{"formula": "c-In2O3", "case": "Ir dopant on an In site, charge +3, spin 3/2, on the In site with 6 O at a mean 2.18 Å, about S6 symmetry, nucleus: In with 6 O at 2.09 to 2.38 Å, 3.4 Å from the atom with the most spin, mean of 6 alike", "xc": "r²SCAN on HSE06 geometries", "remark": "the isotropic part lacks core polarization", "Fermi contact hyperfine parameter a of ¹¹⁵In [MHz]": 6.99, "¹¹⁵In anisotropic HF coupling A_aniso (A∥ = A_iso + 2A_aniso) [MHz]": 2.74}